Computed values

Crystal & System & Theory & Mean distance from N to 3 O neighbours (for the defect's N) [Å] & Net spin moment [μB] \\
\hline
monoclinic HfO2 & Nb(Hf)–N(i) center, charge +4, C1 symmetry & r2SCAN meta-GGA & 1.420 & 0 \\